Calculated properties

Ga vacancy with added H near the interface of amorphous SiO2 on β-Ga2O3(-201), site 2.5 Å deep in the β-Ga2O3 layer from interface 1 by TASK (remark: one site in one model; a metastable level in HSE06; the same calculation in HSE06 missed its lab check) → transition level above valence band of β-Ga2O3 (-1/-2) 1.17 eV
Ti on Ga's site with added H near the interface of amorphous Al2O3 on β-Ga2O3(-201), 2.3 Å into the β-Ga2O3 from interface 1 by HISS (remark: one site in one model; its depth differs with its charge; not checked against measurements) → transition level above valence band of β-Ga2O3 (+2/+1) 3.57 eV, transition level above valence band of β-Ga2O3 (+1/-1) 5.18 eV